r2SCAN+rVV10 gives tetragonal (P42/nmc) ZrO2 co-doped with 12.5 at.% La and 6.25 at.% W (cation basis) (stress-free, one quasi-random Zr26La4W2O64 cell) (remark: the tetragonal cell is distorted, and is tetragonal only on average; the cell is held, and may deform if free) an average Born effective charge of La of 4.29 e, an average Born effective charge of Zr of 5.46 e, an average Born effective charge of W of 6.85 e and an average Born effective charge of O of -2.70 e.
r2SCAN+rVV10 predicts that polar orthorhombic (Pca21) HfO2 with La on 12.5% of the cation sites and compensating vacancies on 3.12% of the O sites, with the dopants filling adjacent cation planes in turn, normal to the polar phase's a axis (stress-free, Hf28La4O62 cell) has an average Born effective charge of La of 4.27 e, an average Born effective charge of Hf of 5.16 e and an average Born effective charge of O of -2.61 e.
r2SCAN+rVV10 gives Hf0.5Zr0.5O2:La,P (9.38 and 9.38 cat%, respectively) in the monoclinic P21/c phase (stress-free, one quasi-random Hf13Zr13La3P3O64 cell) an average Born effective charge of La of 4.24 e, an average Born effective charge of Hf of 5.16 e, an average Born effective charge of Zr of 5.22 e, an average Born effective charge of P of 4.03 e and an average Born effective charge of O of -2.50 e.